[DFT (LDA)] Sr3Al [P4/mmm]: DOS within ~0.2 eV of EF = 1.082 states/eV per atom, average band velocity magnitude at EF = 3.130 10⁵ m/s
[hybrid DFT (HSE06)] Sc3NiCu2 [Cmmm], (001) in-plane biaxial strain of +3%, no out-of-plane cell relaxation: DOS within ~0.2 eV of EF = 0.511 states/eV per atom, strain-induced change in total energy = 19.91 meV/atom, mean in-plane stress (negative in compression) = 5.941 GPa
[rev-vdW-DF2+U] LaInAlGe2 [P3m1]: DOS within ~0.2 eV of EF = 0.383 states/eV per atom
[hybrid DFT (HSE06)] C15 NbCo2 [Fd-3m]: DOS within ~0.2 eV of EF = 0.883 states/eV per atom
[DFT (PBEsol)] δ-Pd2Al3: DOS within ~0.2 eV of EF = 0.231 states/eV per atom
[vdW-DF2] HgLaScCd [F-43m]: DOS within ~0.2 eV of EF = 1.538 states/eV per atom, average band velocity magnitude at EF = 2.091 10⁵ m/s
[DFT (LDA)] Lu2Ir3Ga [R-3m]: DOS within ~0.2 eV of EF = 0.558 states/eV per atom
[rVV10] ZrTaNb2N4 [P3m1]: DOS within ~0.2 eV of EF = 0.232 states/eV per atom
[DFT (r2SCAN)] chromium tetraboride (CrB4) [Immm], uniaxial strain ∥ [100]: -1.6%: DOS within ~0.2 eV of EF = 0.083 states/eV per atom, strain-induced change in total energy = 2.823 meV/atom, axial stress under uniaxial loading (tensile positive) = -7.906 GPa
[DFT (PBEsol)] Cs2TaBiO6 [Fm-3m]: DOS within ~0.2 eV of EF = 0.563 states/eV per atom
[DFT (LDA)] dinickel phosphide (Ni2P) [Fm-3m]: DOS within ~0.2 eV of EF = 0.759 states/eV per atom, average band velocity magnitude at EF = 4.799 10⁵ m/s
[BEEF-vdW] TaFeRh2 [P4/mmm], same cell size and shape as TaRuRh2: DOS within ~0.2 eV of EF = 0.866 states/eV per atom, average band velocity magnitude at EF = 3.482 10⁵ m/s, spin polarization near EF = -29.27 %, max. atomic spin moment ms = 2.443 μB
[v2-sregTM] α-tin monoxide, uniaxial strain ∥ [110]: -1%: DOS within ~0.2 eV of EF = 0.046 states/eV per atom
[DFT (PBEsol)] Ti3Pt2Au [P4/mmm]: DOS within ~0.2 eV of EF = 1.207 states/eV per atom
[DFT (PBEsol)] AlZr3 [Pmm2], on the lattice of MgZr3: DOS within ~0.2 eV of EF = 1.018 states/eV per atom, average band velocity magnitude at EF = 2.366 10⁵ m/s, direction-averaged Drude plasma frequency = 3.253 eV, ρ0λ averaged over transport directions = 14.07 10⁻¹⁶ Ω m²
[DFT (PBEsol)] Sc3CoAu2 [P4/mmm]: DOS within ~0.2 eV of EF = 0.749 states/eV per atom, spin polarization near EF = 5.15 %, Voigt–Reuss–Hill shear modulus = 42.23 GPa, E_Hill = 113.2 GPa, single-crystal elastic constant C11 = 169.9 GPa, single-crystal elastic constant C12 = 80.75 GPa
[MS1] Mg2HfZn3 [P4/mmm]: DOS within ~0.2 eV of EF = 0.360 states/eV per atom
[DFT (r2SCAN)] dihafnium silicide (Hf2Si) [I4/mcm], biaxially strained by +2.4% in the (001) plane (remark: doubtful): DOS within ~0.2 eV of EF = 0.301 states/eV per atom
[DFT (PBEsol)] Fe3PdO [Pm-3m]: DOS within ~0.2 eV of EF = 0.832 states/eV per atom, spin polarization near EF = -83.44 %, Voigt–Reuss–Hill shear modulus = 83.53 GPa, E_Hill = 220.6 GPa, single-crystal elastic constant C11 = 321.9 GPa, single-crystal elastic constant C12 = 146.3 GPa
[DFT (PBEsol)] BaSrIrGa [R3m]: DOS within ~0.2 eV of EF = 0.797 states/eV per atom, average band velocity magnitude at EF = 2.622 10⁵ m/s, Voigt–Reuss–Hill shear modulus = 6.94 GPa, E_Hill = 19.00 GPa, single-crystal elastic constant C11 = 61.47 GPa, single-crystal elastic constant C12 = 41.33 GPa
[DFT (r2SCAN)] FeCo4Mn [P6/mmm], +2.4% strain along the [0001] axis, no transverse cell relaxation (remark: doubtful): DOS within ~0.2 eV of EF = 0.894 states/eV per atom, spin polarization near EF = -51.06 %, max. atomic spin moment ms = 3.998 μB, strain-induced change in total energy = 6.409 meV/atom, axial stress under uniaxial loading (tensile positive) = 5.731 GPa
[LDA (VWN)] NbReS3Se [P3m1]: DOS within ~0.2 eV of EF = 0.822 states/eV per atom, max. atomic spin moment ms = 0.085 μB
[DFT (LDA)] Ta5Cu [Cmmm]: DOS within ~0.2 eV of EF = 1.075 states/eV per atom
[r²SCAN+rVV10] RuPd2NiGe2 [P-4m2]: DOS within ~0.2 eV of EF = 0.732 states/eV per atom
[DFT (r2SCAN)] Cu2HfP2 [P-3m1], at 2 GPa: DOS within ~0.2 eV of EF = 0.106 states/eV per atom
[DFT (PBEsol)] MgTaCu2 [P4/mmm]: DOS within ~0.2 eV of EF = 0.610 states/eV per atom, average band velocity magnitude at EF = 5.605 10⁵ m/s, Voigt–Reuss–Hill shear modulus = 49.58 GPa, E_Hill = 130.7 GPa, single-crystal elastic constant C11 = 165.8 GPa, single-crystal elastic constant C12 = 94.63 GPa
[vdW-DF3-opt2] Ru2NiAl3 [P-3m1]: DOS within ~0.2 eV of EF = 0.238 states/eV per atom
[DFT (LDA)] Ru2AlSi [Fm-3m], uniaxial strain ∥ [110]: +0.5%: DOS within ~0.2 eV of EF = 0.439 states/eV per atom, average band velocity magnitude at EF = 5.998 10⁵ m/s
[hybrid DFT (HSE06)] NbIrCo2 [P4/mmm]: DOS within ~0.2 eV of EF = 0.310 states/eV per atom, average band velocity magnitude at EF = 5.366 10⁵ m/s, Voigt–Reuss–Hill shear modulus = 178.8 GPa, E_Hill = 445.3 GPa, single-crystal elastic constant C11 = 487.6 GPa, single-crystal elastic constant C12 = 232.9 GPa
[HISS+SOC] La2Ni3Ge [P-6m2], -1% biaxial strain in the (0001) plane: DOS within ~0.2 eV of EF = 0.396 states/eV per atom, strain-induced change in total energy = 2.404 meV/atom, mean in-plane stress (negative in compression) = -2.106 GPa
[hybrid DFT (HSE06)] Nb3Se2Te4 [P3m1]: DOS within ~0.2 eV of EF = 0.819 states/eV per atom
[hybrid DFT (HSE06)] Ti2AlN [P63/mmc]: DOS within ~0.2 eV of EF = 0.359 states/eV per atom